compound; space group; system; method; remark; result
Sc4Te2SeS; R3m; 1 + 1 superlattice; HLE17; -; density of states within about 0.4 eV of the Fermi level 0.593 states/eV per atom
hexagonal La2AuZnSiGe; #187; periodic 1/1 multilayer; DFT-r2SCAN; -; density of states within about 0.4 eV of the Fermi level 0.603 states/eV per atom
monoclinic Sb3TeS; #10; periodic 1/1 multilayer; DFT-r2SCAN; -; density of states within about 0.4 eV of the Fermi level 0.387 states/eV per atom
Ta2Zn3Pt3; Pmm2; 1 + 1 superlattice; mBEEF; -; density of states within about 0.4 eV of the Fermi level 0.517 states/eV per atom
rhombohedral Ca2Cu3Ga; #166; -; DFT-HSE06; -; density of states within about 0.4 eV of the Fermi level 0.406 states/eV per atom
tetragonal VPd2Pt2; #85; periodic 2/2 multilayer; DFT-r2SCAN; -; density of states within about 0.4 eV of the Fermi level 1.028 states/eV per atom
HfIr; P4/mmm; -; vdW-DF3-opt1; -; density of states within about 0.4 eV of the Fermi level 0.747 states/eV per atom
rhombohedral Ti3Ag3Pt2; #166; periodic 2/2 multilayer; mBEEF; doubtful; density of states within about 0.4 eV of the Fermi level 0.909 states/eV per atom
orthorhombic La2VWN4; #51; periodic 2/2 multilayer; DFT-r2SCAN; -; density of states within about 0.4 eV of the Fermi level 0.344 states/eV per atom
Gd4BiSbO4; Pmmn; 2 + 2 superlattice; DFT-HSE06; -; "density of states within about 0.4 eV of the Fermi level 0.109 states/eV per atom; spin polarisation near the Fermi level -1.21 %; largest spin moment on one atom 6.930 μB"
orthorhombic LaNiGe2; #63; -; HSEsol; -; density of states within about 0.4 eV of the Fermi level 0.323 states/eV per atom
hexagonal AlB2 (aluminum diboride); #191; -; DFT (LDA); -; density of states within about 0.4 eV of the Fermi level 0.126 states/eV per atom
monoclinic Sr2Cu2AlGaN2; #11; periodic 2/2 multilayer; PBEsol+D3(BJ)-ATM; -; density of states within about 0.4 eV of the Fermi level 0.280 states/eV per atom
Hf3Zr3FeSe2; P-62m; 1 + 1 superlattice; DFT-r2SCAN; -; density of states within about 0.4 eV of the Fermi level 0.712 states/eV per atom
tetragonal Ba2Mg4Au2ZnCd; #99; periodic 1/1 multilayer; DFT (LDA); -; density of states within about 0.4 eV of the Fermi level 0.640 states/eV per atom
SrLaRh; Cmcm; -; AM05; -; density of states within about 0.4 eV of the Fermi level 0.721 states/eV per atom
Hg2CuTi-type Mn2CoGe; -; -; DFT-r2SCAN; doubtful: the run may have ended in a false, metastable or unconverged electronic or spin state; "density of states within about 0.4 eV of the Fermi level 0.574 states/eV per atom; largest spin moment on one atom 3.797 μB"
YNi2B2C; I4/mmm; -; WC; -; density of states within about 0.4 eV of the Fermi level 0.427 states/eV per atom
hexagonal HfZrCS; #187; -; DFT-HSE06; -; density of states within about 0.4 eV of the Fermi level 0.177 states/eV per atom
orthorhombic HfZrAl; #38; periodic 1/1 multilayer; r2SCAN-L; -; density of states within about 0.4 eV of the Fermi level 0.852 states/eV per atom
tetragonal CdHgSe2; #123; periodic 1/1 multilayer; DFT-r2SCAN; -; density of states within about 0.4 eV of the Fermi level 0.287 states/eV per atom
Mg2RuIrZn2; Amm2; 1 + 1 superlattice; DFT-PBEsol; -; "density of states within about 0.4 eV of the Fermi level 0.570 states/eV per atom; spin polarisation near the Fermi level -9.16 %; largest spin moment on one atom 0.427 μB"
Sr2Pd4ZnGe3; P-4m2; -; HSE03; -; density of states within about 0.4 eV of the Fermi level 0.442 states/eV per atom
rhombohedral Hf3Zr3PtPd; #146; periodic 1/1 multilayer; DFT-HSE06; -; density of states within about 0.4 eV of the Fermi level 0.800 states/eV per atom